With r2SCAN+rVV10, we obtain for Cs2CuInBr6 [Fm-3m] a crystallographic density Dx of 5.01 g cm⁻³, an energy relative to competing phases of 24 meV/atom and a cohesive energy of 3.06 eV/atom.